Computed values

With DFT-r2SCAN, we obtain for A15 Nb3Sn in Pm-3n (remark: doubtful) a DOS near EF (about ±0.4 eV) of 1.027 states/eV per atom.
With PET-MAD-S 1.6 (machine-learned potential), we obtain for InB2N3 in Cm, No. 8 a G_Hill of 78.54 GPa, a Hill-averaged Young's modulus of 199.6 GPa and a highest zone-center phonon frequency of the computed cell of 1310 1/cm.
Calculations on the (010) surface of W3Mo2 in Fmmm (4.5 Å film) with DFT-PBEsol yield a DOS near EF (about ±0.2 eV) of 0.933 states/eV per atom.
Calculations on Al-site Pb (Pb_Al) (site 4 of 4) in GaAl2N3 in Cm, No. 8 (sublattice concentration 1/12) with SCAN (remark: doubtful: it includes the strain energy of another functional's geometry) yield a ΔE_sub of 7.06 eV.